Calculated properties

According to r²SCAN, Au₂Y [I4/mmm] (after r2SCAN structural relaxation) has a mean Fermi velocity v_F of 7.79 ×10⁵ m/s. According to GGA-PBEsol, Bi₃Ba [Pm3̄m] (after r2SCAN structural relaxation) (remark: without dispersion, so weakly bound layers or chains may lie too far apart; the lattice has imaginary phonons at 295 K in one or more functionals) has a mean Fermi velocity v_F of 9.84 ×10⁵ m/s. According to GGA-PBEsol, PdMg₂La [Cmcm] (r2SCAN-optimized geometry with lattice parameters a < c < b) has a mean Fermi velocity v_F of 4.22 ×10⁵ m/s. According to r²SCAN + SOC, Heusler AlZrCu₂ [Fm3̄m] (after r2SCAN structural relaxation) has a mean Fermi velocity v_F of 7.53 ×10⁵ m/s. According to LAK, Pt₃Ta [Pmmn] (r2SCAN-optimized geometry with lattice parameters a < c < b) has a mean Fermi velocity v_F of 4.94 ×10⁵ m/s. At the HSE level, SnAuLi₂ [F4̄3m] (after r2SCAN structural relaxation) shows a mean Fermi velocity v_F of 12.5 ×10⁵ m/s. At the r²SCAN level, CoScB₄ [Pbam] (r2SCAN-relaxed structure, c < a < b) shows a mean Fermi velocity v_F of 3.11 ×10⁵ m/s. At the HSE level, LiBaGe2 [Pnma] (r2SCAN structure, axes b < a < c) shows a mean Fermi velocity v_F of 7.39 ×10⁵ m/s. At the r²SCAN + SOC level, Ni3Sn4 [C2/m] (r2SCAN structure, axes b < c < a) shows a mean Fermi velocity v_F of 6.79 ×10⁵ m/s. At the HSE level, CaCu5-type Cu₅Sr [P6/mmm] (after r2SCAN structural relaxation) shows a mean Fermi velocity v_F of 9.38 ×10⁵ m/s. According to LAK, inverse perovskite TlCa₃N (after r2SCAN structural relaxation) has a mean Fermi velocity v_F of 5.30 ×10⁵ m/s. At the r²SCAN level, half-Heusler PtMgSb (after r2SCAN structural relaxation) shows a mean Fermi velocity v_F of 9.23 ×10⁵ m/s. At the r²SCAN level, InAu₅K₃ [Imma] (r2SCAN-optimized geometry with lattice parameters a < c < b) shows a mean Fermi velocity v_F of 5.48 ×10⁵ m/s. According to r²SCAN + SOC, IrAl₃ [P6₃/mmc] (after r2SCAN structural relaxation) has a mean Fermi velocity v_F of 6.16 ×10⁵ m/s. According to HSE, Al₂Nb₃N [P4₁32] (after r2SCAN structural relaxation) has a mean Fermi velocity v_F of 3.04 ×10⁵ m/s. According to r²SCAN, Sn₂IrCa [Cmcm] (r2SCAN-optimized geometry with lattice parameters a < c < b) has a mean Fermi velocity v_F of 6.71 ×10⁵ m/s. According to GGA-PBEsol, ε-TiH2 [I4/mmm] (r2SCAN structure) has a mean Fermi velocity v_F of 2.91 ×10⁵ m/s. According to GGA-PBEsol, NiCaGe₂ [Cmcm] (r2SCAN-relaxed structure, c < a < b) has a mean Fermi velocity v_F of 6.26 ×10⁵ m/s. According to r²SCAN + SOC, Heusler InNi₂Mg (after r2SCAN structural relaxation) has a mean Fermi velocity v_F of 6.62 ×10⁵ m/s. According to r²SCAN, cubic Cu₅Lu (after r2SCAN structural relaxation) has a mean Fermi velocity v_F of 4.41 ×10⁵ m/s. At the LAK level, Ga₂Mg [Pbam] (r2SCAN-relaxed structure, c < a < b) shows a mean Fermi velocity v_F of 8.51 ×10⁵ m/s. According to LAK, Al₂Pd₂La [P4/nmm] (after r2SCAN structural relaxation) has a mean Fermi velocity v_F of 4.96 ×10⁵ m/s. At the r²SCAN + SOC level, Ru₂YP₂ [I4/mmm] (after r2SCAN structural relaxation) shows a mean Fermi velocity v_F of 6.03 ×10⁵ m/s. At the GGA-PBEsol level, Ag₇Ca₂ [Cmcm] (r2SCAN-optimized geometry with lattice parameters b < a < c) shows a mean Fermi velocity v_F of 7.07 ×10⁵ m/s.